Simulation summary

We ran optB88-vdW on RuAg₆IrPd in Imm2 (remark: doubtful: it includes the strain energy of another functional's geometry) and found that its energy of mixing from RuAg6Pd2 and RuAg6Ir2 in the Immm structure is -5.758 meV/atom.